V2Sn (space group I4/mmm), (1 0 0) surface plane, slab thickness = 8.1 Å
functional: mBEEF
work function φ: 3.9 eV

Y2Ru3CoSi4 (space group P-4m2), Ir substituting for Co, 1 in 4
functional: AM05
remark: doubtful: it includes the strain energy of another functional's geometry
substitution energy E_sub: -0.9 eV

MgZr12Al3 (space group P4/mmm), Ge_Al (site 1 of 2), substituted fraction x = 1/6
functional: HSE
remark: doubtful: it includes the strain energy of another functional's geometry
substitution energy E_sub: -0.3 eV

Sb2Se2S, nanosheet
functional: GGA-PBEsol
average nearest-neighbour interatomic distance: 2.631 Å
height difference Δz between the highest and lowest atoms: 5.961 Å
lattice parameter along the a axis: 3.927 Å
lattice parameter b: 9.885 Å
average distance between each S atom and its closest neighbour: 2.536 Å
average distance between each Se atom and its closest neighbour: 2.702 Å

HfTaVC2 (space group R3m), (11-20) surface plane, slab thickness = 6.2 Å
functional: HSE03
remark: doubtful: it includes the strain energy of another functional's geometry
surface energy σ: 3.2 J m-2

InGaAsSb (space group P-4m2), neutral Cu_i, 32-atom cell, chemical potentials of the pure elements
functional: mBEEF
remark: doubtful: it includes the strain energy of another functional's geometry
defect formation enthalpy ΔHf: 1.3 eV

RuIr3 (space group P63/mmc), Co_Ru, substituted fraction x = 1/6
functional: GGA-PBEsol
DOS near EF (about ±0.4 eV): 1.094 states/eV per atom
spin polarization ratio near the Fermi energy: -1.61 %
net spin magnetic moment per cell: 2.093 Bohr magnetons
largest atomic spin magnetic moment: 1.560 Bohr magnetons

SnGe9Si2 (space group P-4m2), neutral Vac_Sn, supercell size: 48 atoms
functional: r²SCAN
mean outward displacement of first-shell atoms from the defect site: -0.500 Å
maximum change in position of a host atom: 0.514 Å

BaLa2Pt (space group R-3m), (11-20) surface plane, slab thickness = 10.6 Å
functional: HSE
remark: doubtful: it includes the strain energy of another functional's geometry
surface energy σ: 0.6 J m-2

Rb5NaO2Te (space group P4/mmm), neutral Vac_Na, 36-atom cell, chemical potentials of the pure elements
functional: r²SCAN
defect formation enthalpy ΔHf: 2.3 eV

Na2BSO4F3 (space group P-1), Pb substituting for Na (next to 3 F and 3 O), 1 in 8
functional: GGA-PBEsol
net spin magnetic moment per cell: 1 Bohr magnetons
largest atomic spin magnetic moment: 0.245 Bohr magnetons

Sc3GaO6 (space group R-3), Pb_Sc, substituted fraction x = 1/12
functional: LDA
remark: doubtful: it includes the strain energy of another functional's geometry
substitution energy E_sub: 7.8 eV

CaHgBr2 (space group R-3m)
functional: PET-OMat-S (machine-learned potential)
atomic volume: 46 Å^3/atom

Au4Cu3In (space group C2/m), neutral Au_In, supercell size: 32 atoms
functional: HSE
remark: doubtful
DOS near EF (about ±0.4 eV): 0.259 states/eV per atom

Pd6Au2Ag (space group C2/m), neutral Vac_Ag, supercell size: 36 atoms
functional: r²SCAN
mean outward displacement of first-shell atoms from the defect site: -0.051 Å
maximum change in position of a host atom: 0.077 Å

BaCu2P2 (space group P4/nmm), (100) surface, 8.5 Å film
functional: EV93
work function φ: 3.4 eV

MgInBr3 (space group Pnma), (0 1 0) surface plane, slab thickness = 5.9 Å
functional: SOGGA
ionization potential (IP): 6.2 eV

Mg3Ag2Ga9 (space group C2/m), (010) surface, 9.6 Å film
functional: r²SCAN+SOC
remark: doubtful
DOS near EF (about ±0.2 eV): 0.375 states/eV per atom

Hg2Zn3S3Se2 (space group R3m), neutral Se-on-S antisite (site 1 of 3), 40-atom cell, from the pure elements
functional: r²SCAN+D3(BJ)
defect formation enthalpy ΔHf: 0.2 eV

Hf2TiNbN4 (space group R3m)
functional: r²SCAN+D3(BJ)
DOS near EF (about ±0.2 eV): 0.344 states/eV per atom

AuSn (space group Pnma)
functional: LDA
computed band-gap energy: 0.0 eV
experimental value: AuSn (B8_1, P63/mmc): band gap = 0 eV (a metal, no gap)

MgPbSe2 (space group R3m)
functional: GGA-PBEsol
ΘD (elastic): 225.2 K

HfNb3CN2 (space group C2), Sb substituting for Nb (site 3 of 3), 1 in 15
functional: optB88-vdW
remark: doubtful: it includes the strain energy of another functional's geometry
substitution energy E_sub: 4.8 eV

Ti3Ni4Ge2Si2 (space group Immm)
functional: SevenNet-l3i5 (machine-learned potential)
atomic volume: 14 Å^3/atom